DFT results

* polar orthorhombic (Pca21) ZrO2 with Ce on 12.5% of the cation sites, (001) film at 0% biaxial strain, one quasi-random Zr28Ce4O64 cell, uniform polarization reversal through the tetragonal structure: DFT-r2SCAN (remark: not checked against measurements) energy barrier for polarization reversal 25.7 meV per formula unit, energy of the polarization-reversed state with respect to the starting state, for a fixed dopant arrangement 3.0 meV per formula unit, half of the polarisation reversal 2P_s along the c-axis 45.6 μC/cm2
* polar orthorhombic HfO₂ (space group 29) with cation-site La at 6.25% and compensating O vacancies on 1.56% of the O sublattice, (001) layer, -3% biaxial strain, one quasi-random Hf₃₀La₂O₆₃ structure, lowest polarization-inversion path found with no constraint on the path, 32 formula units: DFT (LDA) (remark: not checked against measurements; the path passes a structure below both polar states) energy barrier for polarization reversal 26.1 meV per formula unit
* polar o-phase (Pca21) Hf₀.₅Zr₀.₅O₂ containing uncompensated O vacancies at a site concentration of 3.12%, (111) layer under equibiaxial strain of +2%, one Hf₁₆Zr₁₆O₆₂ special quasi-random cell, domain-wall-free switching with interchange of spacer and polar sublayers: DFT-r2SCAN (remark: not checked against measurements; another path to the same state is lower) energy barrier for polarization reversal 68.1 meV per formula unit
* wurtzite AlN with 8.33% Fe on the cation sublattice, zero stress, single Al₄₄Fe₄N₄₈ SQS, homogeneous polarization switching via the nonpolar h-BN-like phase: DFT (LDA) (remark: not checked against measurements; an electronic state is unsure) energy barrier for polarization reversal 162.1 meV per formula unit, energy of the polarization-reversed state with respect to the starting state, for a fixed dopant arrangement 0.0 meV per formula unit
* Ca/Zr co-substituted wurtzite AlN with cation-site fractions of 16.7% Ca and 16.7% Zr, (0001) layer, -3% biaxial strain, one quasi-random Al₃₂Ca₈Zr₈N₄₈ structure, lowest polarization-inversion path found with no constraint on the path, 48 formula units: DFT (LDA) (remark: not checked against measurements) energy barrier for polarization reversal 40.7 meV per formula unit
* wurtzite GaN with Ca on 4.17% of the cation sites and Ge on 4.17% of the cation sites, stress-free, one quasi-random Ga44Ca2Ge2N48 cell, lowest unconstrained path found for polarization reversal in 48 formula units: DFT (LDA) (remark: not checked against measurements) energy barrier for polarization reversal 111.7 meV per formula unit
* Mg/Ge co-substituted wurtzite GaN with cation-site fractions of 12.5% Mg and 12.5% Ge, zero stress, single Ga₃₆Mg₆Ge₆N₄₈ SQS, homogeneous polarization switching via the nonpolar h-BN-like phase: DFT-r2SCAN (remark: not checked against measurements) energy barrier for polarization reversal 422.6 meV per formula unit, energy of the polarization-reversed state with respect to the starting state, for a fixed dopant arrangement 0.1 meV per formula unit, half of the polarisation reversal 2P_s along the c-axis 132.0 μC/cm2
* polar orthorhombic (Pca21) ZrO2 with Al on 6.25% of the cation sites and Ta on 6.25% of the cation sites, (001) film at 0% biaxial strain, one quasi-random Zr28Al2Ta2O64 cell, lowest unconstrained path found for polarization reversal in 32 formula units: r²SCAN+rVV10 (remark: not checked against measurements) energy barrier for polarization reversal 20.7 meV per formula unit
* polar orthorhombic HfO₂ (space group 29) with cation-site La at 12.5% and compensating O vacancies on 3.12% of the O sublattice, biaxially strained (+2%) (001) film, single Hf₂₈La₄O₆₂ SQS, coherent polarization reversal, O-crossing path through Pbcm (cation planes traversed): HSE06 on r²SCAN+rVV10 geometries (remark: not checked against measurements; the polar phase is strongly distorted; includes an atom's hop to another site) energy barrier for polarization reversal 198.2 meV per formula unit
* Zn/Ti co-substituted wurtzite Al₀.₆₇Sc₀.₃₃N with cation-site fractions of 2.08% Zn and 2.08% Ti, zero stress, single Al₃₀Sc₁₆TiZnN₄₈ SQS, homogeneous polarization switching via the nonpolar h-BN-like phase: DFT-r2SCAN (remark: not checked against measurements) energy barrier for polarization reversal 80.4 meV per formula unit, energy of the polarization-reversed state with respect to the starting state, for a fixed dopant arrangement 7.4 meV per formula unit, half of the polarisation reversal 2P_s along the c-axis 109.9 μC/cm2
* polar orthorhombic Hf₀.₅Zr₀.₅O₂ (space group 29) with cation-site Ho at 6.25% and compensating O vacancies on 1.56% of the O sublattice, zero stress, single Hf₁₅Zr₁₅Ho₂O₆₃ SQS, homogeneous polarization switching via the tetragonal phase: DFT (LDA) (remark: not checked against measurements) energy barrier for polarization reversal 39.6 meV per formula unit, energy of the polarization-reversed state with respect to the starting state, for a fixed dopant arrangement 14.3 meV per formula unit, half of the polarisation reversal 2P_s along the c-axis 51.5 μC/cm2
* polar orthorhombic (Pca21) Hf0.5Zr0.5O2 with Be on 3.12% of the cation sites and compensating vacancies on 1.56% of the O sites, (111) film at -2% biaxial strain, one quasi-random Zr16Hf15BeO63 cell, uniform polarization reversal with oxygen crossing the cation planes, through Pbcm: DFT (LDA) (remark: not checked against measurements) energy barrier for polarization reversal 122.7 meV per formula unit, energy of the polarization-reversed state with respect to the starting state, for a fixed dopant arrangement 5.3 meV per formula unit, half of the polarisation reversal 2P_s along the c-axis 63.0 μC/cm2
* polar Pca2₁ phase of Hf₀.₅Zr₀.₅O₂ with 6.25 cat.% Sc and Cl on 3.12% of anion sites, cell relaxed to zero stress, single Hf₁₅Zr₁₅Sc₂O₆₂Cl₂ SQS, lowest-energy polarization inversion path found with no imposed uniformity, 32 f.u.: r²SCAN+rVV10 (remark: not checked against measurements) energy barrier for polarization reversal 41.6 meV per formula unit
* polar orthorhombic (Pca21) HfO2 with Tb on 12.5% of the cation sites and compensating vacancies on 3.12% of the O sites, stress-free, one quasi-random Hf28Tb4O62 cell, uniform polarization reversal with the polar and spacer layers swapping roles: r²SCAN+rVV10 (remark: not checked against measurements) energy barrier for polarization reversal 50.4 meV per formula unit, energy of the polarization-reversed state with respect to the starting state, for a fixed dopant arrangement 43.5 meV per formula unit, half of the polarisation reversal 2P_s along the c-axis 43.0 μC/cm2
* polar orthorhombic Hf₀.₅Zr₀.₅O₂ (space group 29) with cation-site Ga at 12.5% and compensating O vacancies on 3.12% of the O sublattice, (111) layer, +2% biaxial strain, one quasi-random Hf₁₄Zr₁₄Ga₄O₆₂ structure, lowest polarization-inversion path found with no constraint on the path, 32 formula units: DFT (LDA) (remark: not checked against measurements; the polar phase is strongly distorted) energy barrier for polarization reversal 50.7 meV per formula unit
* wz-ZnO with La and compensating vacancies on 8.33% and 4.17% of the cation lattice sites, respectively, zero stress, single Zn₄₂La₄O₄₈ SQS, homogeneous polarization switching via the nonpolar h-BN-like phase: DFT-r2SCAN (remark: not checked against measurements) energy barrier for polarization reversal 126.7 meV per formula unit, energy of the polarization-reversed state with respect to the starting state, for a fixed dopant arrangement 16.4 meV per formula unit, half of the polarisation reversal 2P_s along the c-axis 87.0 μC/cm2
* Li/Si co-substituted wurtzite GaN with cation-site fractions of 12.5% Li and 25% Si, zero stress, single Ga₃₀Si₁₂Li₆N₄₈ SQS, homogeneous polarization switching via the nonpolar h-BN-like phase: DFT-PBEsol (remark: not checked against measurements) energy barrier for polarization reversal 378.4 meV per formula unit, energy of the polarization-reversed state with respect to the starting state, for a fixed dopant arrangement 0.7 meV per formula unit, half of the polarisation reversal 2P_s along the c-axis 139.6 μC/cm2
* HfO₂:(Ba,Ta) in the polar Pca2₁ phase, on 3.12% and 6.25% of cation sites respectively, zero stress, single Hf₂₉Ta₂BaO₆₄ SQS, homogeneous polarization switching via the tetragonal phase: HSE06 on r²SCAN+rVV10 geometries (remark: not checked against measurements) energy barrier for polarization reversal 64.0 meV per formula unit
* ZrO₂:(Y,V) in the polar Pca2₁ phase, on 9.38% and 9.38% of cation sites respectively, stress-free, one SQS (Zr₂₆Y₃V₃O₆₄), homogeneous switching, polar layers become spacers and spacers become polar: HSE06 on r²SCAN+rVV10 geometries (remark: not checked against measurements; the polar phase is strongly distorted) energy barrier for polarization reversal 22.6 meV per formula unit
* HfO₂:(La,Nb) in the polar Pca2₁ phase, on 6.25% and 6.25% of cation sites respectively, biaxially strained (-2%) (001) film, single Hf₂₈La₂Nb₂O₆₄ SQS, coherent polarization reversal, O-crossing path through Pbcm (cation planes traversed): r²SCAN+rVV10 (remark: not checked against measurements) energy barrier for polarization reversal 131.2 meV per formula unit, energy of the polarization-reversed state with respect to the starting state, for a fixed dopant arrangement 1.8 meV per formula unit, half of the polarisation reversal 2P_s along the c-axis 67.2 μC/cm2